{"compound": "bcc Mo Σ5 (310)[001] symmetrical tilt grain boundary containing S", "system": "interstitial segregant, 6.37 atoms/nm² of boundary", "method": "r2SCAN meta-GGA", "remark": "the solute changed the boundary's structure", "shortest S-Mo contact [angstrom]": 2.37, "QTAIM (Bader) atomic charge of the S solute [e]": -1.19, "GB expansion along the plane normal, referenced to the clean GB [angstrom]": 0.54}